First-principles data

* ScNb2Si2 (space group P4/mbm): WC DOS near E_F (about ±0.2 eV) 0.470 states/eV per atom
* Au3Sr(11-20) slab (space group R-3m, rhombohedral), 7.0 Å film: vdW-DF3-opt1 DOS near E_F (about ±0.2 eV) 0.264 states/eV per atom
* MnCoPt2Ni2 (space group P2/m): GGA-PBEsol DOS near E_F (about ±0.2 eV) 1.215 states/eV per atom, spin polarization near E_F -1.43 %, modulus of rigidity (Hill average) 93.92 GPa, E_Hill 244.6 GPa, highest spin magnetic moment among all atomic sites 3.205 Bohr magnetons, Poisson's ratio (Voigt–Reuss–Hill average) 0.302
* TiWC2(10-10) slab (space group P31m, trigonal), 14.8 Å film: HISS DOS near E_F (about ±0.2 eV) 0.242 states/eV per atom
* Ga3Y (space group Pm-3m, cubic): vdW-DF-cx DOS near E_F (about ±0.2 eV) 0.407 states/eV per atom, Fermi-surface average of v_F 7.667 10⁵ m/s
* Sn4AuPd2 (space group R-3m, rhombohedral): optPBE-vdW DOS near E_F (about ±0.2 eV) 0.350 states/eV per atom
* WHf2Si2(1 0 0) slab (space group P4/mbm, tetragonal), 13.2 Å film: HSE DOS near E_F (about ±0.2 eV) 0.509 states/eV per atom
* Ti2TaSi6 (space group C222): r2SCAN+SOC DOS near E_F (about ±0.2 eV) 0.277 states/eV per atom
* AuPd, (100)-oriented slab, about 9 Å thick ({0001} on the underlying hexagonal axes), with Hg for the outermost Au: DFT-LDA (remark: doubtful: the cells may differ in a second way, such as a distortion that only some of them made, so their differences needn't come from the stated change) DOS near E_F (about ±0.2 eV) 0.551 states/eV per atom
* Sc3Ru2Co, (110) film, about 9 Å thick ({110} on the underlying cubic axes), with Ni for the outermost Co: HSE DOS near E_F (about ±0.2 eV) 0.648 states/eV per atom
* AuPdLaCa(1 1 0) slab (space group F-43m, cubic), 10.2 Å film: r²SCAN DOS near E_F (about ±0.2 eV) 0.780 states/eV per atom
* Pd2RhV2(1 1 0) slab (space group I4/mmm, tetragonal), 7.6 Å film: vdW-DF2 DOS near E_F (about ±0.2 eV) 1.223 states/eV per atom